- IrPtNi2Al4 (R-3m): r2SCAN density of states within about 0.2 eV of the Fermi level 0.391 states/eV per atom, shear modulus (Hill average) 60.92 GPa, Young's modulus (Hill average) 165.8 GPa, elastic constant C11 324.3 GPa, elastic constant C12 153.1 GPa, elastic constant C13 121.4 GPa
- Sc2TiCu (P4/mmm): r2SCAN density of states within about 0.2 eV of the Fermi level 1.137 states/eV per atom, mean Fermi velocity 2.427 10⁵ m/s
- Cd4IrAuIn2 (P-6m2): vdW-DF-cx density of states within about 0.2 eV of the Fermi level 0.255 states/eV per atom
- ZrSnS2Te2 (P-3m1): r2SCAN+rVV10 (remark: doubtful) density of states within about 0.2 eV of the Fermi level 0.287 states/eV per atom
- A15 V3Pb (Pm-3n): WC density of states within about 0.2 eV of the Fermi level 1.528 states/eV per atom
- WRu3 (Pm-3m): r2SCAN density of states within about 0.2 eV of the Fermi level 0.850 states/eV per atom, mean Fermi velocity 5.121 10⁵ m/s
- TaPt2Cu (P4/mmm): LDA density of states within about 0.2 eV of the Fermi level 0.575 states/eV per atom, mean Fermi velocity 5.106 10⁵ m/s
- TiRuRhAl (F-43m), ε_biax = +2.4% in the (110) plane: PBEsol density of states within about 0.2 eV of the Fermi level 0.086 states/eV per atom, energy relative to the unstrained cell 19.53 meV/atom, mean in-plane stress, positive in tension 9.092 GPa
- V2CrFe (Fm-3m): r2SCAN+rVV10 (remark: doubtful: a missing or small moment may come from starting with too little spin, or none) density of states within about 0.2 eV of the Fermi level 0.350 states/eV per atom, mean Fermi velocity 3.311 10⁵ m/s
- Mn2CoPd (P4/mmm): LDA density of states within about 0.2 eV of the Fermi level 0.719 states/eV per atom, spin polarisation near the Fermi level 49.73 %, largest spin moment on one atom 3.221 μB
- FeSi2 (Fm-3m), +1.5% biaxial strain in the (111) plane, other dimensions held: r2SCAN density of states within about 0.2 eV of the Fermi level 0.868 states/eV per atom, mean Fermi velocity 4.124 10⁵ m/s, energy relative to the unstrained cell 7.239 meV/atom, mean in-plane stress, positive in tension 5.892 GPa
- rhodium dinitride (RhN2) (Pnnm), +0.8% uniaxial deformation along [010]: r2SCAN density of states within about 0.2 eV of the Fermi level 0.524 states/eV per atom, energy relative to the unstrained cell 0.977 meV/atom, uniaxial stress, positive in tension 4.734 GPa